Formula & Symmetry & System & Method & Volume [Å³ per atom] \\
\hline
CN & Pnnm, No. 58 & -0.5% uniaxial strain along [010] & PBEsol & 6 \\
AuGeSb & P213 & - & PET-OMat-S (machine-learned potential) & 23 \\
LaGa2AlSb4 & C2/m, No. 12 & - & MACE-MPA-0 (machine-learned potential) & 26 \\
Lu2Se3 & C2/c, No. 15 & - & r2SCAN-L & 27 \\